Calculations on YCu8Ag3 [R3m] with DFT (r2SCAN) yield a real part ε_1 of the complex permittivity for 633 nm light of -9.0 and an ε_2 at 633 nm of 12.